Simulation summary

compound, system, method, largest Cl–Ge–Cg angle (Cg = Cp ring centroid) [degrees]
gaseous GeCpCl3⁺, "doublet, cation of: trichloro(cyclopentadienyl)germane", ωB97X-D3(BJ), 117